First-principles data

According to transition-state theory on r²SCAN+rVV10, MoO2Br2 adsorbed on methylated amorphous SiO2 (a model of SiOCH), with 2.8 Si-CH3 and 1.4 OH per nm² (1.45 nm² cell, gas at 10 Pa) (remark: not checked against measurements; one patch of a glass that a learned potential made; the slab may have a lower form) has a log10(equilibrium coverage) of the molecularly adsorbed species at 250 °C, as a fraction of sites and with reactions neglected of -7.6.